Simulation summary

At the r2SCAN+U with the gap of HSE06, with independent particles level, Ni5O8 [C2/m] shows a film extinction coefficient at 365 nm of 1.69 and an optical constant n of the film at a wavelength of 365 nm of 3.62.